DFT results

At the r²SCAN level, hexagonal Fe3NiP2 (space group P-62m, hexagonal) shows a density of 7.24 g/cm³, an energy above competing phases of 5 meV/atom, a cohesive energy of 4.61 eV/atom and a states at Fermi level of 0.43 per eV per atom.
At the r2SCAN+rVV10 level, monoclinic PbZrO4 (space group P2/c, monoclinic) shows a density of 7.72 g/cm³, an energy above competing phases of 39 meV/atom and a cohesive energy of 5.79 eV/atom.